1. amorphous HfO2 surface at a coverage of 6.7 F atoms per nm², surface Hf atom (bonded to 5 O, and to F of the adsorbate; 4.0 Å below the adsorbate-free surface's top heavy atom) beside reacted XeF2 (split into Xe (with no bond to the surface) and 2 × F (on Hf)), adsorbate coverage of 0.84 per nm²: r²SCAN+rVV10 (remark: one small patch, and a learned potential made the glass; the surface is metastable, as it has a lower form; other products may be lower) length of the shortest hafnium–oxygen bond 1.97 Å, d_max(Hf–O) 2.17 Å, d(Hf–F_ads) 2.08 Å